First-principles data

* W (110), bare, reaction MoOF4 → MoF4* + O* at a full inhibitor layer of (dimethylamino)trimethylsilane (bound by SiMe3(NMe2) → SiC5H14N* + ½ H2; 2.0 per nm²), less one molecule per cell,, supercell area of 1.48 nm²: rev-vdW-DF2//r²SCAN+rVV10 (remark: not checked against measurements; from a constrained structure, not a true saddle; its electronic state is in doubt) transition-state energy referenced to the reactants at infinite separation -4.17 eV, ΔETS, inhibited minus uninhibited surface, each at its best site -0.58 eV
* a-Si3N4 with 4.3 NH2/nm² and 4.3 NH/nm², reaction N-H* + MoO2Cl2 → N-MoO2Cl* + HCl at a full inhibitor layer of trichloro(propyl)silane (bound by Si(nPr)Cl3 + H* → SiC3H7Cl2* + HCl; 2.6 per nm²), less one molecule per cell,, supercell area of 1.16 nm²: HSE06-D3(BJ)//r²SCAN+rVV10 (remark: not checked against measurements; from a constrained structure, not a true saddle; its edge-sharing tetrahedra may be unusually reactive; one patch of a glass that a learned potential made; the slab has a lower form) transition-state energy referenced to the reactants at infinite separation 0.06 eV, activation energy Ea referenced to the adsorbed state 0.77 eV
* borosilicate glass with an atomic ratio B:Si = 4:15 (modeled as Si30B8O72), reaction B-O + H2O → B-OH + H-O of one molecule with one B-O bond, 3-bond average, typical sites: r²SCAN on r²SCAN+rVV10 geometries (remark: barely checked against measurements; the glass is a bond-switching model; probably about 0.2 eV too low, to judge by coupled cluster on molecules) energy of the transition state with respect to the separated reactants (free molecule and glass) 0.85 eV, barrier to reaction from the molecule's energetically most favourable state beside the bond 1.19 eV
* Ru (0001), bare, reaction Ti(NMe2)4 → Ti(NMe2)3* + NMe2* (Ti(NMe2)4 = tetrakis(dimethylamido)titanium), supercell area of 1.01 nm²: RPBE//r²SCAN+rVV10 (remark: r2SCAN+rVV10 missed its lab check on barriers) transition-state energy referenced to the reactants at infinite separation 1.24 eV
* a-Al2O3 with a surface OH coverage of 7.2 per nm², reaction [C6H6N]* + Mo(MeCp)(CO)2(NO) → [C6H6N]Mo(MeCp)(CO)(NO)* + CO (Mo(MeCp)(CO)2(NO) = dicarbonyl(methylcyclopentadienyl)(nitrosyl)molybdenum) at a full inhibitor layer of aniline (bound by aniline + OH* → C6H6N* + H2O; 4.5 per nm²), less one molecule per cell,, supercell area of 1.11 nm²: HSE06-D3(BJ)//r²SCAN+rVV10 (remark: not checked against measurements; an unconfirmed saddle; one patch of a glass that a learned potential made; the slab has a lower form) transition-state energy referenced to the reactants at infinite separation 1.56 eV, activation energy Ea referenced to the adsorbed state 2.24 eV
* amorphous WO3 with an OH density of 4.1 nm⁻², as a model of native W oxide, reaction O-H* + MoCl5 → O-MoCl4* + HCl at a full inhibitor layer of butylphosphonic acid (bound by BuPO3H2 + OH* → PC4H10O3* + H2O; 1.4 per nm²), less one molecule per cell,, supercell area of 1.46 nm²: r²SCAN+rVV10 (remark: not checked against measurements; one patch of a glass that a learned potential made) transition-state energy referenced to the reactants at infinite separation -0.36 eV, activation energy Ea referenced to the adsorbed state 0.66 eV, ΔETS, inhibited minus uninhibited surface, each at its best site -0.16 eV, energy of the adsorbed products relative to the separated reactants -0.92 eV, E(separated products) − E(separated reactants) -0.58 eV
* clean TiN(100), reaction C3H9Si* + H2 → C3H10Si + H* at a full inhibitor layer of chlorotrimethylsilane (bound by SiMe3Cl → SiC3H9* + Cl*; 2.2 per nm²), supercell area of 1.78 nm²: optB88-vdW//r²SCAN+rVV10 (remark: r2SCAN+rVV10 missed its lab check on layers' densities and losses) transition-state energy referenced to the reactants at infinite separation 0.73 eV, largest local barrier along the path, from an on-path minimum 0.58 eV, energy of the adsorbed products relative to the separated reactants -0.20 eV, E(separated products) − E(separated reactants) 0.79 eV, energy of desorption of the volatile product 0.99 eV
* a-Ta2O5 with a surface OH coverage of 4.7 per nm², reaction O-[C4H12NSi]* + HfCl4 → O-HfCl3* + [C4H12NSi]Cl at a full inhibitor layer of bis(dimethylamino)dimethylsilane (bound by SiMe2(NMe2)2 + H* → SiC4H12N* + C2H7N; 3.1 per nm²), supercell area of 1.27 nm²: r²SCAN+rVV10 (remark: not checked against measurements; one patch of a glass that a learned potential made; the slab has a lower form) transition-state energy referenced to the reactants at infinite separation 1.22 eV, activation energy Ea referenced to the adsorbed state 1.65 eV, energy of the adsorbed products relative to the separated reactants -0.02 eV, E(separated products) − E(separated reactants) 0.09 eV